DFT results

crystal & symmetry & case & theory & result \\
\hline
KTiCuAs2 & I-4m2 & - & r²SCAN+rVV10 & density 4.46 g/cm³; energy above competing phases -73 meV/atom; cohesive energy 3.96 eV/atom \\
Zn(OH)2·2H2O & C2 & compare: mixture & LDA & volume in LDA 7.33 Å³ per atom; formation energy in LDA -1.341 eV per atom \\
Ba2MnPuO6 & Fm-3m & - & r²SCAN+U & shear modulus 55 GPa; Young's modulus 143 GPa \\
TiCl3 & C2, no. 5 & - & r²SCAN+U+rVV10 & largest atomic moment 0.80 μB; magnetisation 0.00 T; lead of parallel spins over the best other order -273.4 meV per magnetic atom \\
Sr2PbI6 & R-3m, no. 166 & - & HSE & computed band gap 3.1 eV \\
PdI2Br & Fddd & - & r²SCAN+rVV10 & density 6.17 g/cm³; energy above competing phases 1 meV/atom; cohesive energy 2.46 eV/atom \\
LaAlF6 & R-3m & - & r²SCAN0 & magnetic moment 0.0 μB per atom \\
Li2MnBr4 & Cmmm, no. 65 & - & r²SCAN+U & volume 24 Å³ per atom \\
V3NiSb4 & Pma2, no. 28 & - & r²SCAN & magnetic moment 0.0 μB per atom \\
V4Co2Ni3Si3 & Amm2, no. 38 & - & r²SCAN & largest atomic moment 1.40 μB; magnetisation 0.11 T; size of the spin polarisation at Fermi level 25 %; lead of parallel spins over the best other order -31 meV per magnetic atom \\
Ti3Se2S2Cl4 & P2/m, no. 10 & - & HSEsol & magnetic moment 0.0 μB per atom \\
InGeTe3 & R-3, no. 148 & - & r²SCAN+rVV10 & bulk modulus 27 GPa \\